| Compound | Case | Method | Remark | Result |
|---|---|---|---|---|
| bare Cu(111) surface | reaction HexSH → C6H13S* + H* (by S-H scission; HexSH = hexanethiol), 0.88 nm² periodic slab model | RPBE//r2SCAN+rVV10 | r2SCAN+rVV10 missed its lab check on barriers; crowded by its periodic images | activation barrier (from the adsorbed state) 0.53 eV |
| gas-phase reaction ZrCl2(NH2)2 → ZrCl(NH2)2 + Cl | - | CCSD(T)//PBE0-D3(BJ) | not checked against measurements | bond dissociation enthalpy at 298 K 488.6 kJ/mol |
| fluorine interstitial (F_i) in a-In-Ga-Zn-O with In:Ga:Zn = 1:1:2 | site of a twofold-coordinated fluoride anion at charge -1, F–Zn and F–In distances of 2.05 and 2.12 Å respectively, Fermi energy at the conduction band edge, with respect to ½F2 | r²SCAN | a learned potential made the glass; not checked against measurements; one site in one model | formation energy (charge -1) -3.18 eV |
| gaseous Al(NMe2)3 | name: tris(dimethylamido)aluminium | PBE0-D3(BJ)//ωB97X-D3(BJ) | not checked against measurements; the ion is at best metastable | adiabatic electron affinity -0.10 eV; anion vertical detachment energy 0.69 eV |